[DFT-PBEsol] GaTaO4 (space group I41/amd), (110) surface, 6.8 Å film: γ_surf = 0.98 J/m²